Calculated properties

With DFT (PBEsol), we obtain for Ga<sub>2</sub>InN<sub>3</sub> (Cm, no. 8) a mean distance from Ga to its 4 nearest neighbours of 1.976 Å.